Computed values

[TASK] CrSi2-type Ge2Ta, Na(Ta) center, with 11.1% sodium: DOS within ~0.4 eV of E_F = 0.277 states/eV per atom
[r2SCAN+rVV10] A15 Mo3Pt, Co(Pt) center, 1 of 8 replaced: DOS within ~0.4 eV of E_F = 0.951 states/eV per atom, spin polarisation in the vicinity of the Fermi level = -6.81 %, total spin moment per cell = 2.836 Bohr magnetons, largest atomic spin magnetic moment = 1.848 Bohr magnetons
[GGA-PBEsol] YMn2Ge2 (yttrium manganese germanide) (Fmmm, orthorhombic): DOS within ~0.4 eV of E_F = 0.592 states/eV per atom, spin polarisation in the vicinity of the Fermi level = -16.05 %, largest atomic spin magnetic moment = 1.999 Bohr magnetons; vs expt.: YMn2Ge2 (I4/mmm): ordered moment 2.95 μB (for Mn)
[GGA-PBEsol] intermetallic TiCo2Al2 (R3m, rhombohedral): DOS within ~0.4 eV of E_F = 1.000 states/eV per atom, spin polarisation in the vicinity of the Fermi level = -14.67 %, largest atomic spin magnetic moment = 0.710 Bohr magnetons
[GGA-PBEsol] Nb12InSb3 (niobium indium antimonide) (Pmmm, orthorhombic), neutral In(Nb) center (site 5 of 5), supercell of 32 atoms (remark: doubtful: the average over energy may be far from the value at the Fermi level itself, and can even change the other way): DOS within ~0.4 eV of E_F = 0.760 states/eV per atom
[r2SCAN+SOC] intermetallic Mg2TaPt3 (P4/mmm, tetragonal), Zn(Mg) center, 1 of 8 replaced: DOS within ~0.4 eV of E_F = 0.408 states/eV per atom
[r2SCAN meta-GGA] intermetallic RuIr6Ga (P4/mmm, tetragonal), Zn(Ga) center, 1 of 4 replaced: DOS within ~0.4 eV of E_F = 0.674 states/eV per atom
[HSE06 hybrid DFT] BSb2Ti6 (P-62m, hexagonal), Mo(Ti) center (14-fold site), 1 of 18 replaced: DOS within ~0.4 eV of E_F = 0.464 states/eV per atom
[vdW-DF2] intermetallic Sc3AgZn8 (P3m1, trigonal): DOS within ~0.4 eV of E_F = 0.661 states/eV per atom
[HSE06 hybrid DFT] intermetallic V6MnIn (Pm-3, cubic), Ti(Mn) center, 1 of 4 replaced: DOS within ~0.4 eV of E_F = 0.767 states/eV per atom
[BLYP] ScAg5 (Amm2): DOS within ~0.4 eV of E_F = 0.542 states/eV per atom
[GGA-PBEsol] ordered Cs0.5K0.5AgF3 (I422, tetragonal): DOS within ~0.4 eV of E_F = 0.262 states/eV per atom